Within WC, ordered Mg0.6Zn0.4O (#166) is found to have a formation energy from the elements of -2.3 eV atom⁻¹.
LuGaNb2O8 (#8) was studied in WC (remark: doubtful: it includes the strain energy of another functional's geometry), where its formation energy from the elements equals -2.8 eV atom⁻¹.
sodium azide (#166) (R3m starting geometry) was studied in PET-OMAD-S+D3(BJ) (machine-learned potential), where its formation energy from the elements equals -0.3 eV atom⁻¹. Measurements on it find a formation enthalpy of 21.71 kJ/mol (298 K).
Within DFT (LDA), HfGaZn (#74) is found to have a formation energy from the elements of -0.4 eV atom⁻¹.
Within DFT-r2SCAN, Rh4Co (#87) is found to have a formation energy from the elements of 0.0 eV atom⁻¹.
Within DFT-r2SCAN, Sr2Ni4SiGe3 (Amm2) is found to have a formation energy from the elements of -0.5 eV atom⁻¹.
Li2PtIn (#216) was studied in DFT-PBEsol, where its formation energy from the elements equals -0.6 eV atom⁻¹.
Within SevenNet-0+D3(BJ) (machine-learned potential), LiYTeSe (#160) is found to have a formation energy from the elements of -1.5 eV atom⁻¹.